{"compound": "first transition state in the aqueous oxidation of the Si-H bond of SiH(SiH3)2-H (a cluster model of silicon) by H2O2 with NH3", "system": "3 further explicit waters, etchant at 1 mol/L, its parts already together, multistep oxidation; at this point: Si-O forms", "method": "B3LYP-D4/C-PCM", "Si-H distance (bond to the leaving group) [Å]": 1.487, "magnitude of the imaginary frequency [cm-1]": 75, "Si-O distance (forming bond) [Å]": 2.225, "angle between the forming bond and the bond to the leaving group [degrees]": 82}
{"compound": "the transition state of the gas-phase silylation AlH(CH3)2 + Si2H6 → Al(SiH3)(CH3)2 + SiH4", "system": "singlet path", "method": "ωB97X-D3(BJ)", "Si-H distance (forming bond) [Å]": 1.68, "Si-H Mayer bond order (forming bond)": 0.45}
{"compound": "the reactant complex of the gas-phase oxidative addition Ru(CH2CHCH2)2 + SiH2Cl2 → RuH(CH2CHCH2)2(SiHCl2)", "system": "singlet", "method": "ωB97X-D3(BJ)", "Si-H distance (bond that the reaction breaks) [Å]": 1.49, "Si-H Mayer bond order (bond that the reaction breaks)": 0.92, "Ru-Si distance (bond that the reaction forms) [Å]": 2.33, "Ru-Si Mayer bond order (bond that the reaction forms)": 0.85, "Ru-H distance (bond that the reaction forms) [Å]": 3.13, "Ru-H Mayer bond order (bond that the reaction forms)": 0.03}
{"compound": "intermediate in the aqueous cleavage of the Si-H bond of Si-H at a corner of a ten-atom cage cut from silicon and capped with H, as on a (111) face (a cluster model of silicon) by HF2⁻", "system": "3 further explicit waters, etchant at 1 mol/L, associative path; at this point: adduct", "method": "B3LYP-D4/C-PCM", "Si-H distance (bond to the leaving group) [Å]": 1.494, "Si-F distance (new bond) [Å]": 1.905, "angle between the new bond and the bond to the leaving group [degrees]": 87}